DFT results

orthorhombic TaScGe₄ (110) in F222, 8.8 Å film by DFT-PBEsol -> computed band gap 0.0 eV